First-principles data

crystal  space group  system  theory  remark  formation energy [eV atom⁻¹]
orthorhombic YNiIr intermetallic  Pma2, no. 28  2/2 SL  DFT (PBE)  doubtful: it includes the strain energy of another functional's geometry  -0.62